When orthorhombic MnCrO4 in Cmcm is calculated with mTASK (remark: not the ground state), the largest spin moment on one atom is 4.405 μB.
We ran r2SCAN+D3(BJ) on Ca2VO3 in P-3m1 (remark: not the ground state) and found that its largest spin moment on one atom is 2.400 μB.
When rhombohedral NdRbS2 in R-3m is calculated with LDA (VWN), the largest spin moment on one atom is 3.107 μB.
We ran HSE06 on Fe4MnCoPt4Ni2 in P4mm (2 + 2 superlattice) and found that its largest spin moment on one atom is 4.054 μB.
When tetragonal VGd2AsO8 in I-4m2 (periodic 1/1 multilayer) is calculated with PBEsol+U, the largest spin moment on one atom is 6.849 μB.
When monoclinic W2MnMgO8 in P2 (periodic 1/1 multilayer) is calculated with PBEsol+SOC (remark: not the ground state), the largest spin moment on one atom is 4.375 μB and the largest orbital moment on one atom, in size is 0.007 μB.
When monoclinic Mg2Ca2EuSrP2As2 in Cm (periodic 1/1 multilayer) is calculated with HSE06, the largest spin moment on one atom is 6.714 μB.
When Eu2Li2Te2HF in P-4m2 (1 + 1 superlattice) is calculated with mBEEF, the largest spin moment on one atom is 6.753 μB.
We ran HSE12s on tetragonal UAsS in P4/nmm and found that its largest spin moment on one atom is 2.594 μB. Experiment gives UAsS (P4/nmm) an ordered moment of 1.14 μB (for U, neutron diffraction).
We ran LDA+U on triclinic FeAlAg2Cl6I2 in P1 (periodic 1/1 multilayer) and found that its largest spin moment on one atom is 3.939 μB.
When tetragonal VErS4 in I41/amd is calculated with PBEsol+U, the largest spin moment on one atom is 2.983 μB.
We ran r2SCAN on trigonal MnCuNaTeSe in P3m1 (periodic 2/2 multilayer) and found that its largest spin moment on one atom is 4.346 μB.
We ran HSE06 on trigonal MoCs2I3Br3 in P3m1 (periodic 1/1 multilayer) and found that its largest spin moment on one atom is 1.784 μB.
We ran mBEEF on monoclinic Ta2GdLaO8 in P2 (periodic 1/1 multilayer) and found that its largest spin moment on one atom is 6.824 μB.
When tetragonal KRbFe4Se4 in P4/nmm (periodic 2/2 multilayer) is calculated with HSE06, the largest spin moment on one atom is 3.267 μB.